We ran DFT-r2SCAN on FrPbF3 [R3c] and found that its electrons per atom (filled shells, Pb 6s) is 1.9, its band centre from the valence band top (filled shells, Pb 6s) is -5.47 eV, its electrons per atom (filled shells, Pb 6p) is 0.7, its band centre from the valence band top (filled shells, Pb 6p) is -4.26 eV, its electrons per atom (filled shells, F 2p) is 5.7 and its band centre from the valence band top (filled shells, F 2p) is -3.40 eV.
We ran DFT-r2SCAN on CrPd3Cu [C2/c] and found that its electrons per atom (filled shells, Cr 3d) is 4.8, its band centre from the Fermi level (filled shells, Cr 3d) is -1.85 eV, its electrons per atom (filled shells, Pd 4d) is 9.4, its band centre from the Fermi level (filled shells, Pd 4d) is -2.88 eV, its electrons per atom (filled shells, Cu 3d) is 9.8 and its band centre from the Fermi level (filled shells, Cu 3d) is -2.31 eV.
When Cu8Zn3Si [P1] is calculated with DFT-r2SCAN, the electrons per atom (filled shells, Cu 3d) is 9.8, the band centre from the Fermi level (filled shells, Cu 3d) is -3.44 eV, the electrons per atom (filled shells, Zn 3d) is 10, the band centre from the Fermi level (filled shells, Zn 3d) is -7.85 eV, the electrons per atom (filled shells, Si 3p) is 3.6 and the band centre from the Fermi level (filled shells, Si 3p) is -4.57 eV.
We ran DFT-r2SCAN on CaLaPdGe2 [C2/m] and found that its electrons per atom (filled shells, Ge 4s) is 1.5, its band centre from the Fermi level (filled shells, Ge 4s) is -8.43 eV, its electrons per atom (filled shells, Ge 4p) is 3.1 and its band centre from the Fermi level (filled shells, Ge 4p) is -2.35 eV.
When C11H16N4O2S [P-1] is calculated with r2SCAN+rVV10, the electrons per atom (filled shells, N 2p) is 3.4, the band centre from the valence band top (filled shells, N 2p) is -4.87 eV, the electrons per atom (filled shells, S 3p) is 3.8 and the band centre from the valence band top (filled shells, S 3p) is -3.12 eV.
We ran r2SCAN+rVV10 on monoclinic InSe and found that its electrons per atom (filled shells, In 5s) is 1.1, its band centre from the valence band top (filled shells, In 5s) is -5.20 eV, its electrons per atom (filled shells, In 5p) is 1.6, its electrons per atom (filled shells, Se 4p) is 4.5 and its band centre from the valence band top (filled shells, Se 4p) is -2.54 eV.
We ran DFT-r2SCAN on V6RhAs [Pm-3] and found that its electrons per atom (filled shells, V 3d) is 4.0, its band centre from the Fermi level (filled shells, V 3d) is -1.82 eV, its electrons per atom (filled shells, Rh 4d) is 8.1, its band centre from the Fermi level (filled shells, Rh 4d) is -3.76 eV, its electrons per atom (filled shells, As 4s) is 1.5 and its band centre from the Fermi level (filled shells, As 4s) is -12.77 eV.
We ran DFT-r2SCAN on U2Co3Si5 [Ibam] and found that its electrons per atom (filled shells, U 6d) is 3.1, its band centre from the Fermi level (filled shells, U 6d) is -3.59 eV, its electrons per atom (filled shells, U 5f) is 2.9, its band centre from the Fermi level (filled shells, U 5f) is -0.86 eV, its electrons per atom (filled shells, Co 3d) is 8.0 and its band centre from the Fermi level (filled shells, Co 3d) is -2.12 eV.
We ran DFT-r2SCAN on PdTi6S12 [C2/m] and found that its electrons per atom (filled shells, Pd 4d) is 8.9, its band centre from the Fermi level (filled shells, Pd 4d) is -2.99 eV, its electrons per atom (filled shells, Ti 3d) is 2.7, its band centre from the Fermi level (filled shells, Ti 3d) is -3.50 eV, its electrons per atom (filled shells, S 3p) is 4.6 and its band centre from the Fermi level (filled shells, S 3p) is -3.53 eV.
We ran DFT-r2SCAN on Pt3In2Sn2 [C2/m] and found that its electrons per atom (filled shells, Sn 5s) is 1.4, its band centre from the Fermi level (filled shells, Sn 5s) is -7.51 eV, its electrons per atom (filled shells, Sn 5p) is 2.5 and its band centre from the Fermi level (filled shells, Sn 5p) is -3.67 eV.
We ran DFT-r2SCAN on Zr5C4 [R-3m] and found that its electrons per atom (filled shells, Zr 4d) is 2.8, its electrons per atom (filled shells, C 2p) is 3.3 and its band centre from the Fermi level (filled shells, C 2p) is -3.03 eV.
When Sn2GeSe3 [Immm] is calculated with r2SCAN+rVV10, the electrons per atom (filled shells, Se 4p) is 4.4 and the band centre from the Fermi level (filled shells, Se 4p) is -3.75 eV.
We ran r2SCAN+rVV10 on BiSb [R3m] and found that its electrons per atom (filled shells, Bi 6s) is 1.9, its band centre from the Fermi level (filled shells, Bi 6s) is -11.09 eV, its electrons per atom (filled shells, Bi 6p) is 2.9, its band centre from the Fermi level (filled shells, Bi 6p) is -3.22 eV, its electrons per atom (filled shells, Sb 5s) is 1.8 and its band centre from the Fermi level (filled shells, Sb 5s) is -9.14 eV.
We ran DFT-r2SCAN on EuTl3 [P63/mmc] and found that its electrons per atom (filled shells, Eu 5d) is 1.7, its band centre from the Fermi level (filled shells, Eu 5d) is -2.96 eV, its electrons per atom (filled shells, Eu 4f) is 6.9, its band centre from the Fermi level (filled shells, Eu 4f) is -0.49 eV, its electrons per atom (filled shells, Tl 6s) is 1.4 and its band centre from the Fermi level (filled shells, Tl 6s) is -6.22 eV.
We ran DFT-r2SCAN on ScRuPdIn [F-43m] and found that its electrons per atom (filled shells, Sc 3d) is 1.7, its band centre from the Fermi level (filled shells, Sc 3d) is -2.49 eV, its electrons per atom (filled shells, Ru 4d) is 7.6, its band centre from the Fermi level (filled shells, Ru 4d) is -1.87 eV, its electrons per atom (filled shells, Pd 4d) is 9.2 and its band centre from the Fermi level (filled shells, Pd 4d) is -3.82 eV.
When Nb2Cr3B4 [P2_1/c] is calculated with DFT-r2SCAN, the electrons per atom (filled shells, Nb 4d) is 4.1, the band centre from the Fermi level (filled shells, Nb 4d) is -3.61 eV, the electrons per atom (filled shells, Cr 3d) is 5.1, the band centre from the Fermi level (filled shells, Cr 3d) is -2.74 eV, the electrons per atom (filled shells, B 2p) is 2.5 and the band centre from the Fermi level (filled shells, B 2p) is -4.25 eV.